Calculated properties

crystal	case	theory	remark	IR intensity per cell with the field normal to the surface [km/mol]
α-cristobalite SiO2(101) with 4.9 single silanols per nm²	band of the Si-O stretch of O bonded to Mg and Si (the lower in wavenumber of 2 such; one mode per cell) at the reacting site before the step Mg-O-H* + Hf(NMe2)4 → Mg-O-Hf(NMe2)3* + HNMe2 (earlier: MgCp2 binds at O-H and loses Cp as CpH, then H2O replaces the grafted group's Cp with OH, releasing CpH), 1.6 nm² cell	DFT (PBEsol)	not checked against measurements; other bonds also changed, which the equation doesn't show	49